Crystal, Space group, System, Theory, Electron affinity [eV]
Al2S2Se, C2/m, "sheet, 2 layers", rVV10, 3.83
HfCuNS(112̄0), R3̄m, 7.2 Å thick film, r²SCAN, 4.19
BiAlO3, Pnma, "(100) surface, 8.1 Å film", r²SCAN, 2.88
LiYS2, I41/amd, "(110) surface, 9.5 Å film", WC, 2.95